Computed values

When Pt$_7$MgSb$_2$P$_2$ (I4/mmm) is calculated with r2SCAN meta-GGA, the DOS at the Fermi level (SOC included) is 0.45 per eV per atom.